{"formula": "a free-standing (-111) film of 5 cation layers cut from monoclinic (P21/c) Hf0.5Zr0.5O2", "case": "Hf and Zr in alternate planes, bare", "xc": "LDA on r2SCAN+rVV10 geometries", "remark": "not checked against measurements", "surface energy σ (mean of both faces) [J/m^2]": 1.3, "energy with respect to the bulk monoclinic (P21/c) phase [meV per cation]": 368.2, "abs(E_vac(top face) − E_vac(bottom face)) [eV]": 0.00}
{"formula": "freestanding (112)-oriented tetragonal ZrO2 (P42/nmc) thin film with a thickness of 8 cation layers", "case": "hkl in the 3.6 × 3.6 × 5.2 Å cell setting, 1 HCl/37 Å² adsorbed on each face", "xc": "r2SCAN on r2SCAN+rVV10 geometries", "remark": "not checked against measurements; it may have no barrier to the lower form; only metastable", "surface energy σ (mean of both faces, relative to the crystal and free HCl at 0 K) [J/m^2]": 0.6, "E_rel w.r.t. monoclinic P21/c bulk and HCl(g) at 0 K [meV per cation]": 251.5, "E_ads per HCl on the clean slab (negative if exothermic) [eV]": -2.578}
{"formula": "Mo", "sg": "Im-3m, no. 229", "case": "(210) surface plane, non-reconstructed, misoriented from the (110) plane", "xc": "RPBE on rescaled PBEsol geometries", "remark": "not checked against measurements", "surface energy σ [J/m^2]": 2.9, "measured": "Mo (bcc, Im-3m): mean surface energy = 2.2 J/m²"}
{"formula": "m-HfO2 (011) slab in vacuum (P21/c, 8 cation layers)", "case": "adsorbate density 1 HCl/37 Å² on each face", "xc": "r2SCAN on r2SCAN+rVV10 geometries", "remark": "not checked against measurements", "surface energy σ (mean of both faces, relative to the crystal and free HCl at 0 K) [J/m^2]": 0.5, "E_rel w.r.t. monoclinic P21/c bulk and HCl(g) at 0 K [meV per cation]": 154.3, "E_ads per HCl on the clean slab (negative if exothermic) [eV]": -2.841}
{"formula": "free-standing brookite TiO2(111) slab with 4 cation layers", "case": "orientation given in the axes of a 9.2 × 5.4 × 5.1 Å cell, both faces clean", "xc": "r2SCAN+rVV10", "remark": "not checked against measurements", "surface energy σ (mean of both faces) [J/m^2]": 1.2, "abs(E_vac(top face) − E_vac(bottom face)) [eV]": 0.00}
{"formula": "freestanding (0001)-oriented film of wurtzite GaN (P63mc, 6 cation layers thick)", "case": "2×2 slab, Cl⁻ on the positive side and H⁺ on the negative side, each at a coverage of 3 per 35 Å²", "xc": "one-shot HSE06 on r2SCAN+rVV10 orbitals and geometries", "remark": "not checked against measurements", "surface energy σ (mean of both faces, relative to the crystal and free HCl at 0 K) [J/m^2]": -0.1, "energy relative to bulk wurtzite (P63mc) and isolated HCl at 0 K [meV per cation]": -10.2}
{"formula": "unsupported (001) slab of rutile GeO2 (space group P42/mnm) containing 6 cation layers", "case": "before adsorption", "xc": "r2SCAN on r2SCAN+rVV10 geometries", "remark": "not checked against measurements", "surface energy σ (mean of both faces) [J/m^2]": 2.2, "energy with the rutile-structured bulk (P42/mnm) taken as zero [meV per cation]": 900.1, "abs(E_vac(top face) − E_vac(bottom face)) [eV]": 0.00}
{"formula": "a free-standing (010) film of 10 cation layers cut from β (C2/m) Ga2O3", "case": "indexed on a 12.2 × 3.0 × 5.8 Å cell, with 3 × (O replaced by NH) on each face per 69 Å² cell", "xc": "LDA on r2SCAN+rVV10 geometries", "remark": "not checked against measurements", "surface energy σ (mean of both faces, relative to the crystal and free NH3 and H2O at 0 K) [J/m^2]": 1.9, "energy relative to the bulk β (C2/m) phase and free NH3 and H2O at 0 K [meV per cation]": 401.2, "energy of reaction of the bare film with NH3 to release H2O, per O replaced by NH (exothermic if negative) [eV]": 0.347}